HSE06 hybrid DFT run on H interstitial in amorphous In-Si-O (In:Si = 14:1), site-averaged (4 sites), 2 In around each site (remark: a learned potential made the glass; not checked against measurements; in r2SCAN it would probably ionise first at some sites) finished: E_a,min of a single metal-to-metal H hop, q = -1 = 0.87 eV
HSE06 (relaxed in HSE06) run on H interstitial in amorphous In-Al-O (In:Al = 2:1), per-site values, averaged (remark: a learned potential made the glass; not checked against measurements; only 6 of 12 sites gave a value; in r2SCAN it would probably ionise first at most sites; a larger cell would probably lower r2SCAN's barrier at some sites) finished: E_a,min of the single hop from H on metal to hydroxyl, q = -1 = 1.07 eV
HSE06 hybrid DFT run on oxygen interstitial (O_i) in a-In-Ga-Zn-O with In:Ga:Zn = 5:1:6, per-site values, averaged (remark: a learned potential made the glass; not checked against measurements; it may sooner change its charge at some sites; a lower hop is often missed) finished: lowest single-hop barrier (charge -2, the spare oxide ion moves on) = 0.76 eV
HSE06 hybrid DFT run on O interstitial in amorphous In-Zn-O (In:Zn = 2:1), mean over 4 sites with 2 In + 2 Zn around the defect's anion (remark: a learned potential made the glass; not checked against measurements; it may sooner change its charge at most sites; a lower hop is often missed) finished: lowest single-hop barrier (charge -2, the spare oxide ion moves on) = 0.90 eV